Computed values

With hybrid DFT (HSE06), we obtain for lanthanum on the hafnium site in an amorphous HfO2/amorphous SiO2 stack between TiN(001) electrodes with 1.7 excess oxygen atoms per nm² (8.7 Å from the electrode's outer plane at interface 1 (with the amorphous HfO2) and 3.5 Å from the boundary between the oxides, in the amorphous HfO2, at a site bonded to 7 O, 8.6×10¹³ per cm²) (remark: one site in one model; includes a wider rearrangement of the stack; a lone defect's would differ; a hybrid's energy for a metal is a doubtful reference; not checked against measurements) a formation energy at the electrode's Fermi level (against double hcp La and hcp Hf) of -0.25 eV.